crystal, case, functional, remark, result
"6.25 cat.% Ce-doped tetragonal HfO2 (P42/nmc), dopants filling adjacent cation planes in turn normal to the polar-phase b axis", "stress-free, Hf30Ce2O64 cell", r²SCAN, not checked against measurements, calculated E_gap (counting any defect levels) 2.70 eV
ytterbium-doped wurtzite GaN (33.3% of cation sites), "stress-free, one quasi-random Ga32Yb16N48 cell, uniform polarization reversal through the layered hexagonal structure", HSE06 on r²SCAN+rVV10 geometries, 4f levels left out, calculated E_gap (at the transition state) 2.25 eV
"HfO2:Sc,Nb (6.25 and 6.25 cat%, respectively) in the monoclinic P21/c phase", "stress-free, one quasi-random Hf28Sc2Nb2O64 cell", HSE06 on r²SCAN+rVV10 geometries, not checked against measurements, calculated E_gap (counting any defect levels) 4.58 eV
wurtzite AlN with 8.33% Mg and 8.33% Ti on the cation sublattice, "(0001) film at 0% biaxial strain, one quasi-random Al40Mg4Ti4N48 cell, uniform polarization reversal through the layered hexagonal structure", HSE06 on r²SCAN+rVV10 geometries, -, calculated E_gap (at the transition state) 2.22 eV
lutetium-doped wurtzite GaN (33.3% of cation sites), "stress-free, one quasi-random Ga32Lu16N48 cell, lowest unconstrained path found for polarization reversal in 48 formula units", HSE06 on r²SCAN+rVV10 geometries, -, calculated E_gap (at the transition state) 2.84 eV
5-layer stack of BN in Ab Ca Ac Ba Ab stacking, "sites lettered from the bottom, anions in capitals", r²SCAN+rVV10, not checked against measurements, calculated E_gap 4.75 eV
wurtzite AlN with 4.17% Zn and 4.17% Si on the cation sublattice, "stress-free, one quasi-random Al44Zn2Si2N48 cell, lowest unconstrained path found for polarization reversal in 48 formula units", HSE06 on r²SCAN+rVV10 geometries, -, calculated E_gap (at the transition state) 4.64 eV
wurtzite GaN with Lu on 8.33% of the cation sites, "(0001) film at -2% biaxial strain, one quasi-random Ga44Lu4N48 cell, uniform polarization reversal through the layered hexagonal structure", HSE06 on r²SCAN+rVV10 geometries, -, calculated E_gap (at the transition state) 2.99 eV
"monoclinic (P21/c) ZrO2 with Al on 12.5% of the cation sites, Ti on 6.25% of the cation sites and compensating vacancies on 3.12% of the O sites", "stress-free, one quasi-random Zr26Al4Ti2O62 cell", HSE06 on r²SCAN+rVV10 geometries, not checked against measurements, calculated E_gap (counting any defect levels) 4.60 eV
"ZrO2:Ga (Pca2₁, 6.25% cation-site substitution, 1.56% of O sites vacant for charge balance)", "(111) film at +3% biaxial strain, one quasi-random Zr30Ga2O63 cell", r²SCAN+rVV10, not checked against measurements; the polar phase is strongly distorted, calculated E_gap (counting any defect levels) 3.99 eV
wurtzite GaN with 8.33% Mg and 8.33% Sn on the cation sublattice, "stress-free, one quasi-random Ga40Mg4Sn4N48 cell", HSE, this method missed its lab check, calculated E_gap (counting any defect levels) 2.52 eV
w-AlN, (0001) film at -1% biaxial strain, HSE06 on r²SCAN+rVV10 geometries, this method missed its lab check, calculated E_gap 5.85 eV
"lanthanum-doped zinc blende Ga0.75Sc0.25N, 16.7 at.% on the cation sublattice", "stress-free, one quasi-random Ga28Sc12La8N48 cell", HSE06 on r²SCAN+rVV10 geometries, this method missed its lab check, calculated E_gap (counting any defect levels) 2.78 eV
tetragonal P42/nmc ZrO2 with C substituting 3.12% of the cations, "stress-free, one quasi-random Zr31CO64 cell", HSE, "not checked against measurements; the tetragonal cell is distorted, and is tetragonal only on average", calculated E_gap (counting any defect levels) 5.74 eV
"HfO2:Y (Pca2₁, 6.25% cation-site substitution, 1.56% of O sites vacant for charge balance)", "(111) film at -3% biaxial strain, one quasi-random Hf30Y2O63 cell", HSE06 on r²SCAN+rVV10 geometries, not checked against measurements, calculated E_gap (counting any defect levels) 4.85 eV
"Pca21-phase Hf0.5Zr0.5O2 with yttrium on 6.25% of its cation sites, 1.56% of its O sites vacant to compensate and a further 1.56% vacant without compensation", "stress-free, one quasi-random Hf15Zr15Y2O62 cell, lowest unconstrained path found for polarization reversal in 32 formula units", HSE06 on r²SCAN+rVV10 geometries, -, calculated E_gap (at the transition state) 2.25 eV
anatase TiO2 with 1 P for Ti and 1 N for O in 8 formula units, "lowest arrangement found, stress-free, space group P1", DD-PBE0 on r²SCAN+rVV10 geometries, not checked against measurements, calculated E_gap 3.45 eV
P21/c ZrO2 with 6.25% of the cations replaced by Ge, "clamped to the polar phase's (001) plane at -3% biaxial strain, in its own lowest orientation, one quasi-random Zr30Ge2O64 cell", r²SCAN, not checked against measurements, calculated E_gap (counting any defect levels) 3.96 eV
wurtzite GaN with 12.5% Sr and 12.5% Sn on the cation sublattice, "stress-free, one quasi-random Ga36Sr6Sn6N48 cell", HSE, this method missed its lab check, calculated E_gap (counting any defect levels) 1.33 eV
Er-doped monoclinic Hf0.5Zr0.5O2 (P21/c) with Er on 6.25% of cation sites and charge-compensating vacancies on 1.56% of O sites, "clamped to the polar phase's (001) plane at -2% biaxial strain, in its own lowest orientation, one quasi-random Hf15Zr15Er2O63 cell", r²SCAN, not checked against measurements; 4f levels left out, calculated E_gap (counting any defect levels) 4.19 eV
tetragonal (P42/nmc) ZrO2 with Ba on 6.25% of the cation sites and Mo on 6.25% of the cation sites, "stress-free, one quasi-random Zr28Ba2Mo2O64 cell", r²SCAN+rVV10, "not checked against measurements; the tetragonal cell is distorted, and is tetragonal only on average", calculated E_gap (counting any defect levels) 2.55 eV
"layered hexagonal phase of AlN containing boron at 16.7% and yttrium at 16.7% of the cation sites, constrained to stay flat", "stress-free, one quasi-random Al32B8Y8N48 cell", HSE06 on r²SCAN+rVV10 geometries, this method missed its lab check, calculated E_gap (counting any defect levels) 3.10 eV
polar orthorhombic (Pca21) HfO2 with N on 6.25% of the anion sites and compensating vacancies on 3.12% of the O sites, "stress-free, Hf32O58N4 cell", HSE, not checked against measurements, calculated E_gap (counting any defect levels) 4.83 eV
wurtzite GaN with 25% Mg and 25% Hf on the cation sublattice, "stress-free, one quasi-random Ga24Mg12Hf12N48 cell", r²SCAN, the same calculation in HSE06 missed its lab check, calculated E_gap (counting any defect levels) 2.12 eV